DFT results

We ran r2SCAN on V_MoV_Si in molybdenum disilicide (MoSi2) in I4/mmm, No. 139 (remark: not checked against measurements; a lower path may exist; uses lower magnetic states in which it wasn't relaxed) and found that its in-plane migration volume ΔV_m (basal plane) is 0.2 Å3 and its absolute value of the imaginary vibrational frequency at the transition state for diffusion within the basal plane is 4.8 THz.
We ran r2SCAN on a tantalum dopant on a palladium site in palladium silicide (Pd2Si) in P-62m, No. 189 (the lowest of the inequivalent sites) and found that its partial charge on tantalum from Bader analysis is 1.36 e, its Ta site moment, m(Ta) is 0 μB, its trace of the relaxation volume tensor is 3.8 Å3, its shortest Ta-Si interatomic distance is 2.71 Å and its shortest Ta-Pd interatomic distance is 2.79 Å.
When a Ga atom (bonded to 4 O; 2.71 Å from the defect) at an O vacancy with one H 4.1 Å away (charge -1; as H on metal; the missing O was bonded to 3 In and 1 Ga; the metals nearest to the vacant site are In at 1.6 Å, In at 1.7 Å, In at 2.5 Å, In at 3.3 Å and In at 3.4 Å) in amorphous indium gallium zinc oxide with an atomic ratio of In:Ga:Zn = 4:1:1 is calculated with HSE06 on r2SCAN geometries (remark: such values missed their lab check; a learned potential made the glass; it may ionize in a larger cell; metals trap two of the electrons, and in HSE06 such forms are almost never as stable as charge +1), the quadrupole interaction constant C_Q of the ⁷¹Ga nucleus is 22.8 MHz.
When the band of the rock of CH3 bonded to N (one mode per cell) at the reacting site after the step O-H* + (O)2Hf(NEtMe)2* → (O)3Hf(NEtMe)* + HNEtMe (earlier: Hf(NEtMe)4 binds at O-H and loses NEtMe as HNEtMe, then the grafted group loses NEtMe as HNEtMe to another O-H) on amorphous SiO2 with 4.1 OH/nm² (1.5 nm² cell) is calculated with rev-vdW-DF2 (remark: such values missed their lab check in r2SCAN+rVV10; one small patch, and a learned potential made the glass; the product may have lower forms), the wave number (harmonic) is 1094 1/cm.
We ran ωB97X-D3(BJ) on the transition state for the gas-phase protolysis reaction Sn(CH3)2(OH)2 + H2O → Sn(CH3)(OH)3 + CH4 (singlet path) and found that its absolute value of the imaginary frequency is 1426 1/cm and its Hirshfeld group charge Q of the atoms originating from the first reactant is 0.06 e.
When the removal of one surface atom as PO(g) on initially bare InP(110), after adsorbing 12.2 O per nm² (1.47 nm² cell) is calculated with r2SCAN+rVV10 (remark: not checked against measurements; a rebuilt layer, which a real surface needn't reach; an upper bound), the lowest-energy removal cost among the sites examined, any ligands taken off the surface is 6.00 eV.
We ran PBEsol + Boltzmann transport on Nb3B4 in Immm, No. 71 (remark: the same calculation in r2SCAN missed its lab check) and found that its ρ_ph along the a axis at 295 K is 7.24 uOhm cm, its b-axis phonon-limited resistivity at 295 K is 9.35 uOhm cm, its ρ_c(295 K), phonon-limited is 10.3 uOhm cm and its directionally averaged electron-phonon resistivity at 295 K is 8.76 uOhm cm.
When a single In atom adsorbed at an A-type, square-microfaceted step of Re(0001) is calculated with r2SCAN+rVV10 (remark: this method missed its lab check on metal adatoms), the adsorption energy at the base of the step, with respect to an isolated atom (negative means binding) is -4.038 eV.
We ran RPBE on CaNiIn4 in Cmcm, No. 63 (remark: not checked against measurements) and found that its electron-phonon mass enhancement parameter λ is 0.341, its λ_tr along the a axis is 0.325, its transport e-ph coupling strength in the b direction, λ_tr,b is 0.341, its transport electron-phonon coupling constant λ_tr along c is 0.341 and its ω_log is 9.43 meV.
When a surface Hf atom (bonded to 6 O, and to O of the adsorbate; 1.1 Å below the adsorbate-free surface's top heavy atom) beside intact adsorbed MeOH on (001)-oriented monoclinic HfO2 after surface hydroxylation (7.6 × 10¹⁴ OH/cm² in bridging sites) (coverage 0.95 per nm²) is calculated with HSE06 ΔSCF on r2SCAN+rVV10 geometries (remark: its lab check passed, but had no case like this; less sure for a transition metal in a compound), the Hf 4f7/2 relative binding energy (substrate line set to zero) is 0.07 eV.
When an O atom (neighbours Ga at 1.82 Å (which has 4 O), Ga at 2.05 Å (5 O), In at 2.19 Å (5 O); 2.48 Å from the defect) at an O vacancy with one H 3.3 Å away (charge -1; as H on metal; the missing O was bonded to 1 In and 2 Ga; the metals nearest to the vacant site are In at 1.5 Å, Ga at 1.7 Å, Ga at 2.7 Å, Ga at 3.5 Å and In at 3.7 Å) in amorphous indium gallium oxide with an atomic In:Ga ratio of 1:1 is calculated with r2SCAN (remark: such values missed their lab check; a learned potential made the glass; metals trap two of the electrons, and in HSE06 such forms are almost never as stable as charge +1), the nuclear quadrupole coupling constant C_Q of ¹⁷O is 5.76 MHz and the quadrupolar asymmetry parameter η_Q is 0.09.
We ran r2SCAN on B on Si's site with added H near the interface of pseudomorphic Si0.75Ge0.25 on Si(001) (0.7 Å into the Si from interface 1) (remark: one site in one model; shallow levels aren't counted) and found that its stable charge state q for E_F anywhere in the Si0.75Ge0.25 band gap is 0.00 e.
When an iron interstitial defect in ferroelectric lithium niobate in R3c, No. 161 is calculated with HSE06 (remark: a lower state may be missing; a less sure level; less sure for a partly filled d or f shell; an unsure finite-size correction; the carriers may be the host's own; a charge may not be stable; the host's gap is unsure; this method missed its lab check), the charge-state transition level (+6/+5) referenced to the VBM is 0.61 eV and the charge-state transition level (+6/+5) under the CBM is 4.52 eV.
We ran optB86b-vdW on parallel-stacked bilayer GaSe halfway between the AbbA BccB and AbbA CaaC stackings (under a vertical pressure of 1 GPa, sites lettered from the bottom, anions in capitals) (remark: not checked against measurements; sensitive to the choice of valence shells) and found that its energy/enthalpy difference from AbbA BccB stacking is 23.60 meV per unit cell and its van der Waals gap (distance between facing atomic planes) is 3.151 Å.
We ran HSE06 on r2SCAN geometries on an H atom (neighbours Ga at 1.60 Å (which has 3 O), Zn at 1.82 Å (3 O); nearest O at 2.54 and 2.64 Å) at an O vacancy with one H 2.2 Å away (charge -1; as H on metal; the missing O was bonded to 3 Ga; the metals nearest to the vacant site are Ga at 1.6 Å, Ga at 1.6 Å, Ga at 2.5 Å, Ga at 3.2 Å and Ga at 3.3 Å) in amorphous indium gallium zinc oxide with an atomic ratio of In:Ga:Zn = 1:3:2 (remark: such values missed their lab check, which had only other elements; a learned potential made the glass; metals trap two of the electrons, and in HSE06 such forms are almost never as stable as charge +1) and found that its C_Q(²H) is 0.073 MHz and its quadrupolar asymmetry parameter η_Q is 0.33.
We ran PBEsol ΔSCF on HSE06 geometries on an N atom (bonded to 4 Ga at 1.92 to 2.00 Å; 2.0 Å from the defect's centre; 1.5 Å into the GaN from the interface at the Ga face (0001) of GaN) at a Ga dangling bond (backed by three N) (charge 0; spin moment 1 μB; 0.8 Å into the GaN from the interface at the Ga face (0001) of GaN) in a stack of Al2SiO5/GaN(0001) stack (remark: atoms' shifts narrowly missed their lab check; one small model of the interface) and found that its ΔE_init(N 1s) relative to the mean binding energy inside defect-free GaN is 0.07 eV and its total N 1s BE shift minus its initial-state part (ref. mean line inside defect-free GaN) is -0.05 eV.
We ran HSE06 on tetragonal (P42/nmc) ZrO2 with Al on 3.12% of the cation sites and Cl on 1.56% of the anion sites (stress-free, one quasi-random Zr31AlO63Cl cell) (remark: the same calculation in r2SCAN+rVV10 missed its lab check) and found that its mean static relative permittivity at constant strain is 53.0, its lowest eigenvalue of the clamped static dielectric tensor is 18.6, its intermediate principal low-frequency dielectric constant at constant strain, ionic plus electronic is 66.8 and its maximum principal value of the clamped static dielectric tensor (constant strain) is 73.6.
We ran HSE06 on a platinum dopant on a tantalum site in ferroelectric strontium bismuth tantalate (remark: spin-orbit coupling matters here, and is left out; less sure for a partly filled d or f shell; a lower state may be missing; the host's gap is unsure) and found that its charge-state transition level (−1/−3) referenced to the VBM is 3.30 eV and its charge-state transition level (−1/−3) under the CBM is 0.46 eV.
When S-adsorbed TiN(100) (θ = 2.8 S/nm², initially adsorbate-free surface) (0.71 nm² cell) is calculated with r2SCAN+rVV10 (remark: a rebuilt layer, which a real surface needn't reach), the work function Φ is 5.81 eV and the shift in work function (ΔΦ) caused by the surface modification is 3.01 eV.
When the gas-phase addition MoOCl4 + SiH3N(CH3)2 → Mo(N(CH3)2)(SiH3O)Cl4 is calculated with ωB97X-D3(BJ), the activation entropy at 298 K and 1 bar relative to the separated reactants on the singlet surface is -204.0 J/(mol K) and the zero-point vibrational energy contribution to the enthalpy of activation from separated reactants along the singlet path is 7.0 kJ mol⁻¹.
When a Ti atom (bonded to 1 H at 1.97 Å and 5 N at 2.02 to 2.17 Å; bonded to the added H; 4.1 Å into the electrode from the electrode's other outer plane) at interstitial H (2.7 Å into the electrode from the electrode's outer plane) in a stack of monoclinic HfO2(010) slab contacted on both sides by TiN(001), with a surplus of 3.7 O atoms nm⁻² is calculated with r2SCAN (remark: one small model of the interface), the Bader atomic charge Q_B(Ti) in the electronic ground state is 1.74 e.
When the dissociation of Al(CH3CH(CH2)CH3)3F* into Al(CH3CH(CH2)CH3)2F* and CH3CH(CH2)CH3* on Al/Ru-terminated RuAl(110) is calculated with harmonic transition-state theory on RPBE//rev-vdW-DF2, the log10(k_1/s⁻¹), forward step, T = 200 °C is 9.8, the log10(k_1/s⁻¹), forward step, T = 300 °C is 10.5, the log10(k_1/s⁻¹), forward step, T = 400 °C is 11.0 and the log10 of the reverse rate coefficient in s⁻¹ per surface site at 300 °C, for unit coverages of the reacting species is 0.8.
We ran r2SCAN on an O atom (bonded to 2 In and 2 Ga; 3.28 Å from the defect) at interstitial H (charge +1; as a hydroxyl; nearest metals In at 2.6 Å, In at 2.6 Å, In at 2.8 Å, Ga at 2.8 Å and Ga at 3.0 Å) in amorphous indium gallium oxide with an atomic In:Ga ratio of 2:1 (remark: not checked against measurements; a learned potential made the glass; without the cell's charged background, about 0.2 eV higher per unit of positive charge; with the core hole its sign may differ) and found that its initial-state ΔBE(O 1s) vs. the O mean in the defect-free film is 0.28 eV and its O 1s binding energy shift without final-state effects, relative to the same atom in the absence of the defect is 0.20 eV.
We ran r2SCAN ΔSCF on an O atom (of a hydroxyl; neighbours In at 2.15 Å (which has 6 O), In at 2.16 Å (5 O); H at 1.005 Å; 1.01 Å from the defect) at interstitial H (charge +1; as a hydroxyl; nearest metals Zn at 2.2 Å, In at 2.5 Å, In at 2.7 Å, Zn at 2.8 Å and Zn at 2.9 Å) in amorphous indium zinc oxide with an atomic In:Zn ratio of 1:2 (remark: a learned potential made the glass; without the cell's charged background, about 0.2 eV higher per unit of positive charge) and found that its oxygen 1s core-level binding energy minus its mean value in the film without defects is 0.76 eV.
When the reaction Mg(C5H5)2(g) → MgC5H5* + C5H5* (dissociative adsorption; MgC5H5 goes to the N atom and C5H5 to the Ga atom) at two top atoms that face each other across a trough (bare Ga and bare N) on clean GaN(10-10) (1.32 nm² cell) is calculated with transition-state theory on RPBE//r2SCAN+rVV10 (remark: r2SCAN+rVV10 missed its lab check on barriers; a higher saddle may lie on the way; a lower path may exist; crowded by its periodic images; the saddle covers only a later part of the step), the log10 of the rate constant in s⁻¹ from the start of the path at 700 °C is 10.8, the log10 of the rate constant in s⁻¹ from the start of the path at 900 °C is 11.2 and the log10 of the rate constant in s⁻¹ from the start of the path at 1100 °C is 11.5.
When an O atom (neighbours In at 2.13 Å (which has 6 O), In at 2.18 Å (5 O), In at 2.19 Å (6 O), In at 2.23 Å (4 O); 2.61 Å from the defect) at an O vacancy with one H 3.1 Å away (charge 0; as H on metal; the missing O was bonded to 3 In and 1 Zn; the metals nearest to the vacant site are In at 1.8 Å, In at 2.2 Å, In at 2.2 Å, In at 3.4 Å and In at 3.5 Å) in amorphous In-Zn oxide (In:Zn = 2:1) is calculated with LAK on r2SCAN geometries (remark: a learned potential made the glass; the structure isn't a minimum in HSE06; this form is never the stable one in HSE06), the s contribution to the local spin moment in the PAW sphere is 0.003 electrons and the p-projected spin density integrated over the atomic PAW sphere is 0.045 electrons.
When an unsupported nanowire of diameter 1 nm with its axis along [100], made of cobalt (Co) in Fm-3m, No. 225 (26 atoms per repeat) is calculated with PBEsol (remark: not checked against measurements), the energy ΔE above the bulk crystalline phase (T = 0 K) is 0.812 eV/atom and the effective surface energy γ_eff at 0 K (excess energy per nominal area) is 3.12 J/m^2.
We ran r2SCAN+rVV10 on a C atom (in C4F5; bonded to F and 2 C; one of 2 alike) of reacted octafluorocyclobutane (split into C4F5 (on N and Si) and 3 × F (on Si)) on pristine (0001) facet of β-phase Si3N4 (coverage 0.67 per nm²) (remark: the surface is metastable, as it has a lower form; other products may be lower) and found that its bond distance R(C–F) is 1.30 Å, its shortest C–C bond length is 1.35 Å, its largest bonded C–C distance is 1.45 Å and its height relative to the topmost heavy atom of the surface before adsorption is 2.9 Å.
When MoOCl4* dissociation to MoCl4* + O* on NH/Mo(321) with 10.8 NH species/nm² (1.11 nm² cell) is calculated with RPBE//rev-vdW-DF2 (remark: the layer rearranges into a higher form than its reference, and a lower one may exist; only an estimate, as no saddle converged; the clean surface's value is doubtful), the transition-state energy relative to that on the clean surface, both referenced to the gas phase is 3.34 eV.
We ran transition-state theory with Eckart tunneling on ωB97M-V//ωB97X-D3(BJ) on the gas-phase protolysis Ti(N(CH3)2)3Cp + CH3OH → Ti(N(CH3)2)3(CH3O) + CpH (remark: this method missed its lab check on rates; part of the path wasn't followed, so the barrier may be higher) and found that its log₁₀ reaction probability per collision (100 °C, high-pressure limit) is -14.8, its log₁₀ reaction probability per collision (200 °C, high-pressure limit) is -12.9, its log₁₀ reaction probability per collision (300 °C, high-pressure limit) is -11.7 and its log₁₀ reaction probability per collision (400 °C, high-pressure limit) is -10.8.
We ran PBE0-D3(BJ)/SMD//B3LYP-D4 on Al–P oxidation by H2O2(aq) in AlP modeled as the Al(OH)2(H2O)-PH2 cluster (3 further explicit waters, etchant at 1 mol/L, multistep oxidation) (remark: this method missed its lab check; the change with temperature is unreliable; B3LYP-D4 and ωB97M-V disagree, so the saddle may be misplaced; the metal has fewer neighbors than in many solids, so may react far more easily than its film; the metal may hold too few waters; ωB97M-V's barriers on metals are below measured ones) and found that its lg(k/s⁻¹) per bond from Eyring theory at 80 °C and c(etchant) = 1 mol/L is 4.6.
When the SnSSe/ZrS2 heterobilayer (SnSSe on top, ordered Se-Sn-S from the bottom) under interlayer sliding from AbC AcB to AbC BaC stacking (sites lettered from the bottom, anions in capitals, strained to a common lattice) is calculated with optB86b-vdW (remark: not checked against measurements), the a is 3.700 Å, the Δ(V_vac,top − V_vac,bottom) is -66.4 mV and the switchable out-of-plane polarization P_2D (half the absolute change in dipole per area) is 0.294 pC/m.